RuAgO4 [C2/c] by TM -> DOS near E_F (about ±0.4 eV) 0.499 states/eV per atom
In5GaAs2Sb4 [P1], neutral Sb vacancy (VSb) (site 2 of 4), 36-atom cell, chemical potentials of the pure elements by DFT (LDA) (remark: doubtful) -> defect formation energy 2.1 eV
ordered Ga0.2Al0.8As0.2Sb0.8 [R3m], (11-20) face, 8.6 Å thick film by DFT-HSE06 -> ionization energy 5.3 eV
ZnP2 [Pna21], (100) surface, 4.6 Å film by DFT-HSE06 -> ionization energy 5.4 eV
MnFe3 [P63/mmc], (0001) face, 5.8 Å thick film by DFT-PBEsol (remark: doubtful) -> specific surface energy 3.2 J/m^2
Ti4N3 [Cmmm], Sn-for-Ti substitution (SnTi) (5-fold site), 1 in every 16 substituted by DFT-r2SCAN -> substitution energy 6.1 eV
Mn3Fe2Ge3 [P63/mcm], Os-for-Fe substitution (OsFe), 1 in every 8 substituted by r2SCAN+rVV10 -> DOS near E_F (about ±0.4 eV) 0.471 states/eV per atom, spin polarization P close to the Fermi level -30.75 %, total spin magnetic moment of the cell 55.72 μ_B, largest on-site spin moment 3.556 μ_B
MgCd2Se3 [P1], N-for-Se substitution (NSe) (site 1 of 6), 1 in every 12 substituted by GAM -> computed maximum gap around the Fermi energy 1.198 eV, computed ε(lowest unoccupied) − ε(highest occupied) 0.000 eV